Calculated properties

Ge on Si's site near the interface of SiO2 on Si0.5Ge0.5(001) strained to Si, at a depth of 1.2 Å in amorphous SiO2 from interface 1, 4-fold coordinated by O by HISS (remark: one site in one model; shallow levels aren't counted) -> stable charge across the gap of Si0.5Ge0.5 0.00 e